Calculations on ScGaO3 [R3c] with MACE-MPA-0+D3(BJ) (machine-learned potential) yield a volume of 10.7 Å³ per atom.